An O atom (bonded to O and 3 Hf of the surface) of adsorbed atomic O on fluorinated monoclinic HfO2(-111) surface (18.3 F/nm²) (coverage = 0.76/nm2) was studied in r2SCAN+rVV10 (remark: the surface is metastable, as it has a lower form; a bond of the surface opens), where its O–O bond distance to the substrate surface equals 1.49 Å, its smallest r(O–Hf) to a substrate atom equals 2.23 Å, its longest O–Hf(surf) bond length equals 2.32 Å and its perpendicular height above the outermost heavy atom of the adsorbate-free substrate equals -1.9 Å. An O atom (bonded to 3 Ga at 1.86 to 1.92 Å) in amorphous In-Ga-Zn oxide (In:Ga:Zn = 1:4:1) (defect-free, quenched sample 3) was studied in r2SCAN with semicore states (remark: such values missed their lab check; a learned potential made the glass), where its ¹⁷O quadrupolar coupling constant C_Q equals 5.94 MHz. Within RPBE+D4, S diffusion along the coherent interface of Cu(111) with two sheets of h-BN (commensurate 1:1 interface supercell, rotated 0°, BN strained 0.7%/0.7%) (remark: the same calculation in r2SCAN missed its lab check; an idealized interface) is found to have a substitutional sulfur energy relative to the most stable sulfur state there of 0.00 eV, an energy of the S–vacancy complex on Cu sites above the most stable S configuration there of 0.80 eV and an energy of the S interstitial/interstitialcy relative to the lowest-energy S configuration there of 1.37 eV. La-doped monoclinic HfO2 (P21/c) with La on 6.25% of cation sites and charge-compensating vacancies on 1.56% of O sites (lattice-matched to the polar phase's (001) plane under +3% biaxial strain, own minimum-energy orientation, cation disorder from a single Hf30La2O63 SQS) was studied in PBEsol (remark: not checked against measurements), where its energy difference from the polar Pca2_1 film, E − E_film(Pca2_1) equals -89.9 meV per formula unit. the fragmentation of adsorbed SiHCl3 into adsorbed SiHCl2 and one chlorine adatom on the Si-terminated (112) face of tetragonal MoSi2 with silicon predeposited at an areal density of 16.9 atoms/nm² (1.24 nm² surface supercell) was studied in harmonic transition-state theory on RPBE//rev-vdW-DF2 (remark: the layer has a lower arrangement that the search missed; the surface itself rearranges; counts from the reactant's rearranged layer; the top may be too high, as its layer is in a higher form than the reactant's), where its log10 γ at 300 °C, γ = reaction probability per gas-surface collision equals -12.6. Within rev-vdW-DF2, Al(C2H5)(EtCp) adsorbed on Al-terminated NiAl(100) (remark: this method missed its lab check; an adsorbate's ring lies on the surface, and has nearly left its metal; some starts fell apart, so it may be short-lived) is found to have a formation energy (reference species: Al(s), CH4(g), H2(g)) of 6.06 eV. Within PBEsol, Th solute occupying a host-atom site in the Σ5 (310)/[001] symmetric tilt GB of fcc Ir (1 Th atom per 0.23 nm² of GB, loaded normal to the GB at 0 K, lateral dimensions fixed, 44-site bicrystal, minimum width 3.9 Å, GB spacing 14 Å, strain relative to the clean bicrystal length, tension positive) (remark: not fully relaxed) is found to have a stress along the loading direction at 13.5% strain of 17.4 GPa, a stress along the loading direction at 15% strain of 16.9 GPa, a stress along the loading direction at 18% strain of 17.4 GPa and a stress along the loading direction at 21% strain of 16.6 GPa. C_O + H near the interface of amorphous SiO2 on amorphous InGaZnO4 (1.7 angstroms inside the InGaZnO4 (amorphous) from interface 1) was studied in HSE06 (remark: one site in one model; the passivant doesn't stay bonded at the defect; its depth differs with its charge; not checked against measurements), where its E_bind of H (isolated-atom reference, positive = stable against loss of the atom), same charge 0 with and without the atom equals 3.40 eV. An O atom (bonded to 1 In, 1 Ga and 1 Zn; 3.03 Å from the defect) at interstitial H (charge -1; as H on metal; nearest metals Ga at 1.7 Å, Ga at 1.9 Å, Ga at 2.8 Å, Ga at 2.9 Å and In at 3.3 Å) in amorphous indium gallium zinc oxide with an atomic ratio of In:Ga:Zn = 3:2:1 was studied in r2SCAN (remark: not checked against measurements; a learned potential made the glass; usually not the lowest form at this charge; without the cell's charged background, about 0.2 eV higher per unit of positive charge; with the core hole its sign may differ), where its O 1s XPS binding energy shift (initial-state approximation) referenced to the mean of all O sites in the defect-free film equals -0.12 eV and its initial-state O 1s core-level shift (CLS) from the same atom's binding energy in the pristine structure equals -0.14 eV. An F atom (in C5H6F3O2; bonded to C; one of 3 alike) of reacted trifluoroacetylacetone (enol) (turned into C5H6F3O2 (with H from the slab, on Si)) on Si(100)-(2×1), with one H on each dimer atom (coverage 0.85 per nm²) was studied in r2SCAN ΔSCF on r2SCAN+rVV10 geometries (remark: not checked against measurements; other products may be lower), where its initial-state part of the F 1s shift (relative to F bonded to C in gaseous Htfac) equals -0.14 eV. Within HSE06, a Ga dangling bond (backed by two As and one O) with Mg in place of the Ga near the interface of Al2O3 on cation-terminated In0.5Ga0.5As(001) (0.3 Å from interface 2 on the In0.5Ga0.5As side, bottom cation-terminated In0.5Ga0.5As(001) surface in contact with Al2O3) (remark: one site in one model; shallow levels aren't counted; the defect moves or rebonds away from this site) is found to have a thermodynamically stable charge state for all Fermi levels in the In0.5Ga0.5As gap of 0.00 e. Pd_Mg in MgO (magnesium oxide) (Fm-3m) (charge 0, spin 1, about Oh symmetry, nucleus: Mg with 6 O at 2.04 to 2.11 Å, 4.24 Å from the atom with the most spin, mean of 6 alike) was studied in r2SCAN on HSE06 geometries, where its e²qQ/h for ²⁵Mg equals -2.54 MHz and its ∫(ρ↑ − ρ↓) dV over the atom's Voronoi cell equals 0.008 electrons.